Ag3AsS4 (space group #31), at 1 GPa / GGA-PBEsol / calculated minimum direct band gap 0.315 eV
LiSr4TaNb2O12 (space group #139) / vdW-DF-C09 / calculated minimum direct band gap 2.725 eV